ωB97X-V predicts that the exit-channel complex of the gas-phase NiCl₂ + AlI₃ → NiClI + AlClI₂ ligand exchange (triplet state) has a Ni···I separation in the additional bonding contact between the reactants of 2.71 Å, a Mayer bond index of the additional Ni–I bond joining the two reactants of 0.56, a Cl···Al separation in the additional bonding contact between the reactants of 2.20 Å, a Mayer bond index of the additional Cl–Al bond joining the two reactants of 0.84, a Hirshfeld partial charge summed over the first reactant's atoms of 0.00 e and a summed atomic spin populations Σρ_spin of the reactant 1 fragment of 1.71.